DFT results

compound & symmetry & functional & r2SCAN band gap with spin-orbit coupling [eV] \\
\hline
C12H8Br2N2O2Ru & Pc & r²SCAN + spin-orbit coupling & 2.17 \\